| Formula | Case | Method | Remark | Result |
|---|---|---|---|---|
| amorphous SiO₂ with 4.1 OH/nm² | bis(ethylcyclopentadienyl)ruthenium adsorbed on a full inhibitor layer of 1,2,4-triazole (bound by triazole + OH* → C2H2N3* + H2O; 3.4 per nm²), less one molecule per cell,, 1.45 nm² cell | transition-state theory on r2SCAN+rVV10 | not checked against measurements; one patch of a glass that a learned potential made; the slab has a lower form; with estimated vibrations | Arrhenius activation energy Ea,des for desorption of the intact molecule, T = 250 °C 0.78 eV; log₁₀ of the Arrhenius prefactor for desorption of the intact molecule, in s⁻¹, at 250 °C 18.2; lg(k_des/s⁻¹), molecular desorption, T = 150 °C 8.9; lg(k_des/s⁻¹), molecular desorption, T = 250 °C 10.7; lg(k_des/s⁻¹), molecular desorption, T = 350 °C 11.9 |
| ferroelectric lithium niobate | Mg substitutional on Nb | DD-RSH-CAM | a further charge may be stable | highest stable charge q 2 e; lowest thermodynamically stable charge state -3 e |
| adsorbate-free Rh (111) facet | surface Rh atom (bonded to 9 Rh, and to Cl and Al of the adsorbate; 0.1 Å above the adsorbate-free surface's top heavy atom; one of 2 alike) beside reacted AlCl3 (split into AlCl2 (on Rh) and Cl (on Rh)), coverage 1.01 per nm² | PBEsol ΔSCF on r2SCAN+rVV10 geometries | its lab check passed, but had no case like this; other products may be lower | Rh 3d5/2 BE (vs. EF, one-point calibration to experiment) 306.87 eV; Rh 3d5/2 binding energy shift relative to the substrate peak -0.34 eV |
| aqueous cleavage of the Al-O bond of Al(OH)2(H2O)-OSi(OH)3 (a cluster model of a silicate of Al) by water | 3 further explicit waters, in pure water, hydrolysis | ωB97M-V/SMD//B3LYP-D4 | this method missed its lab check; the metal has fewer neighbors than in many solids, so may react far more easily than its film; the metal may hold too few waters; ωB97M-V's barriers on metals are below measured ones; forms with a further bridge, which can be much lower, were left out | ΔG‡(25 °C, largest rise from reactants or any earlier minimum) 40.7 kJ mol⁻¹; log₁₀(k_TST/s⁻¹) per bond (pure H₂O, 25 °C) 5.7 |
| distorted, bare (100) slab of cubic TaN | surface Ta atom (bonded to 5 N, and to 2 C of the adsorbate; 0.6 Å below the adsorbate-free surface's top heavy atom) beside intact adsorbed aniline, coverage 0.65 per nm² | RPBE ΔSCF on r2SCAN+rVV10 geometries | its lab check passed, but had no case like this; the thin slab distorts; the surface is metastable, as it has a lower form; the slab is probably too thin, so it may be 0.4 eV off | Ta 4f7/2 binding energy shift relative to the substrate peak -0.24 eV |
| HfF4 adsorbed on Co(0001), with a full layer of H in fcc hollows | coverage 1.19 per nm², intact | rev-vdW-DF2 | not checked against measurements | E_ads (negative for stable adsorption) -0.28 eV |
| clean TiN(100) | Hf(NO3)4 adsorbed, 1.16 nm² cell | optB88-vdW//r2SCAN+rVV10 | not checked against measurements; a lower, reacted state exists; the adsorbed molecule has a nearly broken bond | energy of molecular adsorption, with negative values meaning bound -5.11 eV |
| a-InGaZnO₄ (cooling rate 270 K/ps) | O atom (bonded to 2 In, 1 Ga and 1 Zn; to 1 In, 1 Ga and 1 Zn without the defect; 2.70 Å from the defect) at interstitial H (charge -1; as H on metal; nearest metals In at 1.8 Å, In at 1.9 Å, In at 2.6 Å, Zn at 3.2 Å and In at 3.6 Å) | HSE06 on r2SCAN geometries | such values missed their lab check; a learned potential made the glass; usually not the lowest form at this charge; the sign means little, as η is near 1 | nuclear quadrupole coupling constant C_Q of ¹⁷O 1.81 MHz |
| Co(CO)₂ adsorbed on the Co/Si-terminated CoSi(100) surface | - | rev-vdW-DF2 | - | shortest Co–Si bond length between adsorbate and surface 2.20 Å; minimum Co-Co bond length between adsorbate and surface 2.44 Å; shortest C–Co bond length between adsorbate and surface 1.95 Å; maximum Co–C bond distance in the adsorbate 1.84 Å; maximum C–O bond distance in the adsorbate 1.18 Å |
| clean Si(100)-p(2×2) with buckled dimers | C atom (bonded to O, and to Si of the surface) of intact adsorbed CO, coverage 0.85 per nm² | r2SCAN on r2SCAN+rVV10 geometries | less sure, as electrons probably drifted into a level that the hole pulls down | Bader atomic charge q(C) in the core-hole final state, hole charge counted 0.06 e; ΔN_Bader of the adsorbate (core-hole state minus ground state, overestimates charge transfer) 0.98 |
| gas-phase reaction Zr(NMe2)2 → Zr(NMe2) + NMe2 | - | a collision-limit estimate on PBE0-D3(BJ) | not checked against measurements; a ground state's spin is unsure | upper-bound log10 k(p→∞) at 200 °C, with k in s⁻¹ -22.0; upper-bound log10 k(p→∞) at 300 °C, with k in s⁻¹ -14.8; upper-bound log10 k(p→∞) at 400 °C, with k in s⁻¹ -9.7 |
| tetragonal (P42/nmc) ZrO2 with Si on 6.25% of the cation sites | clamped to the polar phase's (111) plane at +3% biaxial strain, in its own lowest orientation, one quasi-random Zr30Si2O64 cell | r2SCAN+rVV10 | the tetragonal cell is distorted, and is tetragonal only on average | ρ 5.751 g cm⁻³; effective IR-active phonon frequency 273 cm^-1 |